First-principles data

We ran r2SCAN on HSE06 geometries on a vacancy of In next to a vacancy of O in InGaZnO4 (P2/m) (Ga and Zn ordered in rows, charge 0, spin 1/2, on the In site with 6 O at a mean 2.19 Å and the O site with 3 In and 1 Zn at a mean 2.12 Å, about Cs symmetry, nucleus: Zn with 5 O at 1.97 to 2.20 Å, 2.02 Å from the atom with the most spin) and found that its quadrupole coupling eQVzz/h of ⁶⁷Zn is -10.9 MHz and its net spin on the atom (in its Voronoi cell) is 0.025 electrons.

We ran HSE on Al on Zn's site next to a vacancy of Zn in wurtzite ZnO (P63mc) (charge +1, spin 1, about Cs symmetry, nucleus: Zn with 4 O at 1.94 to 2.00 Å, 2.0 Å from the atom with the most spin, mean of 2 alike, the lower in isotropic coupling's size of 2 such) and found that its quadrupole coupling eQVzz/h of ⁶⁷Zn is 16.8 MHz, its field-gradient asymmetry η is 0.32, its net spin on the atom (in its Voronoi cell) is 0.005 electrons, its net s spin on the atom (in its PAW sphere) is -0.005 electrons, its net p spin on the atom (in its PAW sphere) is -0.006 electrons and its net d spin on the atom (in its PAW sphere) is 0.016 electrons.